DFT results

## rutile TiO2 (P4_2/mnm), W substitutional on Ti, charge 0, spin 1, about Cs symmetry, nucleus: Ti with 6 O at 1.88 to 2.01 Å, 2.89 Å from the atom with the most spin
DD-PBE0 on HSE06 geometries results
remark: hardly checked against measurements for such a metal; the orbital term is left out, and may be large
⁴⁷Ti anisotropic hyperfine coupling b (A∥ = a + 2b): -0.71 MHz

## w-AlN, Ti substitutional on Al neighboring a Li substitutional on Al, charge -2, spin 1/2, about Cs symmetry, nucleus: Ti with 4 N at 1.86 to 2.16 Å, part of the defect and with the most spin
PBEsol on HSE06 geometries results
remark: transition-metal guests' couplings missed their lab check; the orbital term is left out, and may be large
⁴⁷Ti anisotropic hyperfine coupling b (A∥ = a + 2b): 13.5 MHz